DFT results

r2SCAN predicts that Al3 Cu2 Ni2 (I4mm) (+1.2% biaxial strain in the (001) plane) has an electronic DOS in a window of about ±0.2 eV centered on the Fermi energy of 0.326 states/eV per atom, an E_strained − E_unstrained of 1.070 meV/atom and an average in-plane normal stress (+ tensile, − compressive) of 1.550 GPa.
PET-OMAD-S (machine-learned potential) gives As1 Cd1 P1 (R3m) a lowest zone-centre optic mode frequency (negative when imaginary) of 59.71 cm-1.